Ba₂Ga₃Al₄Ge (P4̄m2) by MACE-MPA-0 (machine-learned potential) => volume per atom 23.2 A^3/atom
cubic Laves phase uranium dialuminide, strontium incorporated on the uranium sublattice, 1/8 substitution by PBEsol => unit-cell parameter a 7.689 Å, average bond length at the dopant site (16 nearest neighbors) 3.279 Å, ΔV_atom/V_atom 2.975 %
Al2Ga3P2As3 (Cm) by mBEEF => reciprocal of the direction-averaged inverse hole effective mass 0.341 m₀
ordered PbS₀.₅Se₀.₅ (P4/nmm) by HSE06 => E_form -0.58 eV atom⁻¹
Nb₈Al (Fmmm) by SG4 => near-Fermi-level density of states (DOS, window half-width ≈ 0.4 eV) 1.084 states/eV per atom
silicon monotelluride (P3̄m1) by r2SCAN+rVV10 => unit-cell parameter a 3.860 Å, c-axis lattice parameter 23.94 Å, volumetric mass density 5.022 g cm⁻³, ⟨dNN⟩ 2.673 Å, mean spacing of neighbouring layers 7.980 Å
HfZr₂ (P6/mmm), (101̄0) slab, 17.1 Å thick layer by LDA => near-Fermi-level density of states (DOS, window half-width ≈ 0.2 eV) 1.110 states/eV per atom
potassium trifluoroargentate(II) (Pm3̄m) by PBEsol => E_form -1.86 eV atom⁻¹
Hf2N (P-3m1) by PET-OMAD-S (machine-learned potential) => single-crystal elastic constant C44 75.23 GPa, Poisson's ratio from the Hill-averaged bulk and shear moduli 0.273, longitudinal acoustic velocity (polycrystalline average) 4.614 km s⁻¹, vt (polycrystal) 2.577 km s⁻¹, ΘD (elastic) 345.5 K
Hg₈Zn₄Se₆TeS₅ (Cm) by r2SCAN => ΔH_mix relative to Hg₄Zn₂Se₃Te₃ (P3m1) and Hg₄Zn₂Se₃S₃ (P3m1) 5.133 meV atom⁻¹
LuH₂Br (R3̄m), ultrathin sheet, 2 monolayers by HSEsol => calculated band-gap energy 2.23 eV
YCr2O6 (P-31m), (10-11) surface, 12.7 Å film by r2SCAN => electron affinity χ 5.32 eV